First-principles data

Compound & Symmetry & System & lab value & Theory & Remark & Result \\
\hline
orthorhombic Al3NPAs & Imm2 & - & - & r²SCAN & - & effective mass of electrons 0.22 m_e \\
cubic Sr6ZrO8 & Fm-3m & - & - & HSE06 & - & computed electronic band gap 5.30 eV \\
TaNbSi2C4 & P3m1 & -1.5% biaxial strain in the (10-10) plane & - & TM & - & density of states N(E) averaged over approximately EF ± 0.2 eV 0.356 states/eV per atom; energy difference ΔE with respect to the unstrained lattice 7.603 meV atom⁻¹; average in-plane stress (tensile positive) -6.766 GPa \\
KInAg2F4 & Pm & - & - & PBEsol & doubtful & average nearest-neighbor distance at the 4-coordinate Ag site 2.503 Å \\
rhombohedral Co3PdGeSi3 & R3 & - & - & PET-OMat-S (machine-learned potential) & - & ΔEf -0.41 eV atom⁻¹ \\
Mg2ScPb & P4/mmm & - & - & HSE06 & - & θD from elastic constants 311.4 K \\
tetragonal CoIn2Cu & P4/mmm & - & - & PBEsol & not the ground state & bulk modulus B0 122 GPa \\
GaAl3P3Sb & Cm & -1% uniaxial strain along [010] & - & PBEsol & - & average volume per atom 22.2 A^3/atom \\
monoclinic Co3Pt6Cu2Ni & C2/m & - & - & r²SCAN & - & average distance d_avg from Cu to the 12 nearest atoms 2.679 Å; average distance d_avg from Ni to the 12 nearest atoms 2.675 Å \\
trigonal BaSr2ZrSn2O9 & P3m1 & - & - & PBEsol & - & effective mass of electrons 0.33 m_e \\
orthorhombic Sc2Co2MnRuGe4 & C222 & - & - & PBEsol & not the ground state & lowest optical phonon frequency at Γ (imaginary shown as negative) 54.89 1/cm \\
TaAlSeCl4 & C2 & - & - & LMBJ & - & harmonic mean of the directional hole effective masses 0.650 m_e \\
trigonal HfNb2S6 & P-31m & - & - & r2SCAN+D3(BJ) & without LO-TO splitting & highest-frequency Γ mode without LO–TO splitting 373 1/cm \\
rhombohedral ZnIn2Se4 & R3m & - & ZnIn2Se4 (phase not stated): smallest direct gap = 2.0 eV & HSE06+D3(BJ) & - & computed smallest valence-to-conduction band gap at the same k-point 0.770 eV \\
orthorhombic CsCuSe & Cmcm & -2.4% uniaxial strain parallel to [100] & - & r²SCAN & - & lowest optical phonon frequency at Γ (imaginary shown as negative) 23.11 1/cm; average ε∞ 4.045; polarization-averaged long-wavelength refractive index 2.011 \\
orthorhombic GaInNAs & Pmn21 & - & - & PET-OMat-S (machine-learned potential) & - & average volume per atom 19.4 A^3/atom \\
In4PAsSb2 & I-4 & - & - & r²SCAN & without LO-TO splitting & highest-frequency Γ mode without LO–TO splitting 300 1/cm \\
cubic MgTiCuZn & F-43m & - & - & r²SCAN & - & average volume per atom 15.1 A^3/atom \\
cubic HfNiBi & F-43m & (110)-plane biaxial strain: -1.5% & - & PBEsol & - & computed electronic band gap 0.00 eV \\
orthorhombic V2B3 & Cmcm & (001)-plane biaxial strain: -2% & - & r²SCAN & - & density of states N(E) averaged over approximately EF ± 0.2 eV 0.363 states/eV per atom; energy difference ΔE with respect to the unstrained lattice 15.02 meV atom⁻¹; average in-plane stress (tensile positive) -15.25 GPa \\
rhombohedral CdTi2C & R3m & - & - & rev-vdW-DF2 & - & ΔEf -0.59 eV atom⁻¹ \\
tetragonal RuPd2NiGe2 & P-4m2 & +1% uniaxial strain parallel to [001] & - & PET-OMat-S (machine-learned potential) & - & average volume per atom 14.7 A^3/atom \\
Sr2ScO4 & I4/mmm & - & - & PBEsol & without LO-TO splitting & highest-frequency Γ mode without LO–TO splitting 603 1/cm \\
orthorhombic BaInSi2Ge & Imm2 & - & - & optB88-vdW & doubtful: it includes the strain energy of another functional's geometry & ΔEf -0.16 eV atom⁻¹ \\